DFT results

Nb3Al4 in I4/mmm / PET-OMat-S (machine-learned potential) / atomic volume: 17.3 Å3/atom
Cu$_2$AgAsSeS$_3$ in Cm / PBEsol+D3(BJ) / 589 nm reflectivity: 32.02 % / index of refraction n for 589 nm light: 3.349 / extinction coefficient k at 589 nm: 0.891 / index of refraction n for 193 nm light: 2.329 / extinction coefficient k at 193 nm: 1.794
Hf$_5$IrIn$_4$ in P4/mmm / PET-OMat-S (machine-learned potential) / atomic volume: 20.8 Å3/atom
K$_2$CdSnI$_6$ in R3, (0001)-plane biaxial strain: +2%, cell clamped out of plane / MGGAC / directionally averaged hole effective mass (harmonic mean): 0.999 m_e
Li$_2$TlAsS$_4$ in I$\bar{4}$2m, (100)-plane biaxial strain: +1.5%, cell clamped out of plane / r²SCAN / computed minimum direct energy gap: 1.915 eV
Fe$_2$Co$_2$Al$_3$Si in P4mm / GGA-PBEsol (remark: doubtful) / magnetic moment per atom: 0.04 μB per atom
HgMg2S2Se in P3m1 / HSE / computed band gap E$_g$: 1.62 eV
Sc3GaAl4N8 in Cm, -2% biaxial strain in the (010) plane / GGA-PBEsol / atomic volume: 11.6 Å3/atom